r²SCAN+rVV10 predicts that HCl on a free-standing graphene monolayer (undissociated, 0.77 molecules/nm²) has a shortest non-bonded adsorbate H to surface C distance of 2.43 Å and a largest Cl-H bond length change upon adsorption of 0.007 Å.
r²SCAN+rVV10 gives HBr adsorbed on Si(111) with monolayer CH3 termination of the top Si atoms (undissociated, 0.87 molecules/nm²) a shortest non-bonded adsorbate H to surface C distance of 2.49 Å and a largest Br-H bond length change upon adsorption of 0.006 Å.